Calculated properties

We ran DFT (PBEsol) on Fe9Al2Zn (P-3m1) and found that its formation energy per atom is -0.10 eV/atom.

We ran r2SCAN+SOC on Ag2ZnPbS4 (I-4) and found that its formation energy per atom is -0.37 eV/atom.

When Cd2Zn (C2/m) is calculated with hybrid DFT (HSE06), the formation energy per atom is 0.04 eV/atom.

We ran hybrid DFT (HSE06) on In3Al3P2Sb4 (P3m1) and found that its formation energy per atom is -0.27 eV/atom.